Computed values

r2SCAN run on φ-AgIn₂ finished: net spin moment = 0.00 Bohr magnetons per atom